Within r2SCAN+rVV10, P4/mmm TiAl(110) covered by Im3̄m W(110) is found to have an ideal work of separation (W_sep) of 4.39 J m⁻², a shortest nearest-neighbour distance across the interface of 2.58 Å and a Φ(W) − Φ(TiAl) of 0.757 eV.